According to r2SCAN+SOC, the (001) surface of Ba2Ag2S2Se (space group C2/m) (11.9 Å film) has a calculated E_g^dir of 1.628 eV.

At the TASK level, Cd3ZnS2Se2 (space group Amm2, No. 38) shows a calculated E_g^dir of 1.328 eV.